Computed values

ThCoSb (space group F-43m), Ni substitutional on Co, substitution level 1/8 / PBEsol+U / calculated maximum gap around the Fermi energy 0.538 eV / calculated occupied-unoccupied gap 0.000 eV
Ga7BAs4Sb4 (space group Amm2) / DFT (r2SCAN) / calculated maximum gap around the Fermi energy 0.358 eV / calculated occupied-unoccupied gap 0.358 eV
Cs2ThBr5I (space group I4mm), neutral Br vacancy (3-fold site), calculated in a cell of 36 atoms / DD-RSH-CAM / calculated maximum gap around the Fermi energy 3.754 eV / calculated occupied-unoccupied gap 2.605 eV / total spin moment ms of the cell 1 μB / maximum local spin moment 0.278 μB
ordered Hf0.75Ti0.25SSe, sheet / hybrid DFT (HSE06) / calculated maximum gap around the Fermi energy 1.129 eV / calculated occupied-unoccupied gap 1.129 eV
MgSnO2 (space group Aem2), neutral O interstitial, 32-atom cell / RS-DDH (remark: doubtful) / calculated maximum gap around the Fermi energy 1.037 eV
Ba2LaNbO6 (space group C2/m), Te substitutional on Nb, substitution level 1/4 / hybrid DFT (HSE06) (remark: doubtful: the moment doesn't fit the electron count, so bands are partly filled on this k-mesh) / calculated maximum gap around the Fermi energy 2.902 eV / calculated occupied-unoccupied gap 0.000 eV / total spin moment ms of the cell 0.500 μB / maximum local spin moment 0.089 μB
CsPS3 (space group Immm), neutral S vacancy (5-fold site), 40-atom cell / hybrid DFT (HSE06) / calculated maximum gap around the Fermi energy 2.805 eV / calculated occupied-unoccupied gap 2.805 eV
SrAg2SnS3Se (space group P1), V substituting for Sn, 1 in 4 / PBE0-1/3 (remark: doubtful) / calculated maximum gap around the Fermi energy 2.035 eV
Ga3Al3P5Sb (space group P3m1), neutral Al-on-Ga antisite (site 2 of 3), 36-atom cell / HSE12s / calculated maximum gap around the Fermi energy 0.475 eV / calculated occupied-unoccupied gap 0.475 eV
ordered GaAs0.25Sb0.75 (space group P-4m2), neutral interstitial Cu, calculated in a cell of 32 atoms / hybrid DFT (HSE06) / calculated maximum gap around the Fermi energy 0.505 eV / calculated occupied-unoccupied gap 0.000 eV [experimental value: undoped GaAs0.25Sb0.75 (alloy, F-43m): band gap = 0.68 eV (polycrystal, 300 K, optical)]
B7N4P3 (space group Imm2) / TASK / calculated maximum gap around the Fermi energy 1.082 eV / calculated occupied-unoccupied gap 1.082 eV
MgAl2Se4, Ge substitutional on Al in a sheet, substitution level 1/8 / hybrid DFT (HSE06) (remark: doubtful) / calculated maximum gap around the Fermi energy 0.279 eV / total spin moment ms of the cell 0.500 μB / maximum local spin moment 0.100 μB
ordered CuInS1.5Te0.5 (space group C2) / hybrid DFT (HSE06) / calculated maximum gap around the Fermi energy 1.189 eV / calculated occupied-unoccupied gap 1.189 eV
Ba2LaRuO6 (space group R-3), Rb substitutional on Ba, substitution level 1/6 / DFT (r2SCAN) (remark: not the ground state) / calculated maximum gap around the Fermi energy 0.754 eV / calculated occupied-unoccupied gap 0.000 eV
2H-gallium monosulfide, Ni substitutional on S, substitution level 1/16 / DFT (LDA) / calculated maximum gap around the Fermi energy 0.844 eV / calculated occupied-unoccupied gap 0.844 eV [experimental value: undoped GaS (P63/mmc): band gap = 2.5 eV]
MgZn2Te3 (space group I-4m2), neutral Mg antisite on the Zn site, calculated in a cell of 30 atoms / evGW0@r²SCAN / calculated maximum gap around the Fermi energy 2.975 eV / calculated occupied-unoccupied gap 2.975 eV